DFT results

PBEsol on HSE06 geometries run on Si (elemental silicon), pair made of a Fe interstitial and substitutional Ga, charge +1, spin 2, about Cs symmetry, nucleus: Si with 3 Si at 2.35 to 2.37 Å, 1 Ga at 2.44 Å and 1 Fe at 2.81 Å, 2.81 Å from the atom with the most spin finished: Voronoi atomic spin population ρ = 0.041 electrons
r2SCAN on HSE06 geometries run on monoclinic InGaZnO4 (indium gallium zinc oxide) in No. 10, S on the O site, Ga and Zn ordered in rows, charge +1, spin 1/2, on the O site with 2 Ga and 2 Zn at a mean 2.03 Å, about Cs symmetry, nucleus: Ga with 3 O at 1.82 to 1.89 Å and 1 S at 2.25 Å, 2.25 Å from the atom with the most spin, mean of 2 alike (remark: this charge is never the stable one) finished: Voronoi atomic spin population ρ = -0.006 electrons
HSE06 hybrid DFT run on zinc-blende Si0.5Ge0.5, Cu on the Si site, an ordered alloy, charge -2, spin 1/2, about Cs symmetry, nucleus: Ge with 4 Si at 2.40 to 2.41 Å, 3.99 Å from the atom with the most spin, mean of 2 alike finished: Voronoi atomic spin population ρ = 0.026 electrons, s contribution to the site's PAW-sphere spin magnetisation = 0.003 electrons, Np↑ − Np↓ in the atom's PAW sphere = 0.015 electrons, d contribution to the site's PAW-sphere spin magnetisation = 0.001 electrons
HSE06 hybrid DFT run on baddeleyite-type hafnium dioxide, As on the O site, charge 0, spin 1/2, on the O site with 3 Hf at a mean 2.08 Å, about C1 symmetry, nucleus: Hf with 6 O at 2.02 to 2.24 Å and 1 As at 2.79 Å, 2.79 Å from the atom with the most spin (remark: this charge is never the stable one) finished: Voronoi atomic spin population ρ = 0.040 electrons, s contribution to the site's PAW-sphere spin magnetisation = 0.001 electrons, Np↑ − Np↓ in the atom's PAW sphere = 0.001 electrons, d contribution to the site's PAW-sphere spin magnetisation = 0.025 electrons
HSE06 hybrid DFT run on quartz (silicon(IV) oxide) in No. 154, Y on the Si site, charge 0, spin 1/2, about C1 symmetry, nucleus: Si with 4 O at 1.60 to 1.67 Å, 1.67 Å from the atom with the most spin finished: Voronoi atomic spin population ρ = -0.003 electrons, s contribution to the site's PAW-sphere spin magnetisation = -0.004 electrons, Np↑ − Np↓ in the atom's PAW sphere = -0.009 electrons, d contribution to the site's PAW-sphere spin magnetisation = 0.003 electrons
HSE06 hybrid DFT run on beta-trisilicon tetranitride in No. 176, Si self-interstitial, charge +3, spin 1/2, about Cs symmetry, nucleus: Si with 3 N at 1.74 to 1.93 Å and 1 Si at 2.46 Å, part of the defect and with the most spin finished: Voronoi atomic spin population ρ = 0.566 electrons, s contribution to the site's PAW-sphere spin magnetisation = 0.148 electrons, Np↑ − Np↓ in the atom's PAW sphere = 0.142 electrons, d contribution to the site's PAW-sphere spin magnetisation = 0.009 electrons
HSE06 hybrid DFT run on 4H-carborundum in No. 186, pair made of the C vacancy and As on the Si site, 4H polytype, charge +2, spin 1/2, on the hexagonal site of C and the hexagonal site of Si, about C3v symmetry, nucleus: Si with 4 C at 1.87 to 1.90 Å, 3.15 Å from the atom with the most spin, mean of 3 alike finished: Voronoi atomic spin population ρ = 0.012 electrons, s contribution to the site's PAW-sphere spin magnetisation = 0.001 electrons, Np↑ − Np↓ in the atom's PAW sphere = 0.005 electrons, d contribution to the site's PAW-sphere spin magnetisation = 0.003 electrons
DD-PBE0 on HSE06 geometries run on monoclinic zirconium oxide, pair made of the O vacancy and C on the O site, charge -1, spin 1/2, on the O site with 4 Zr at a mean 2.21 Å and the O site with 3 Zr at a mean 2.09 Å, about C1 symmetry, nucleus: Zr with 5 O at 2.11 to 2.20 Å and 1 C at 2.12 Å, 4.15 Å from the atom with the most spin finished: Voronoi atomic spin population ρ = 0.155 electrons
HSE06 hybrid DFT run on GaAs (gallium monoarsenide), O on the As site, charge 0, spin 1/2, about C3v symmetry, nucleus: As with 4 Ga at 2.45 to 2.46 Å, 10.08 Å from the atom with the most spin, mean of 3 alike (remark: this charge is never the stable one) finished: Voronoi atomic spin population ρ = 0.002 electrons
DD-PBE0 on HSE06 geometries run on Si2N2O in Cmc21, vacancy of N next to interstitial H, charge +1, spin 1/2, about C1 symmetry, nucleus: Si with 1 H at 1.55 Å, 1 O at 1.59 Å and 2 N at 1.69 to 1.71 Å, 3.52 Å from the atom with the most spin, mean of 2 alike (remark: this charge is never the stable one) finished: Voronoi atomic spin population ρ = 0.115 electrons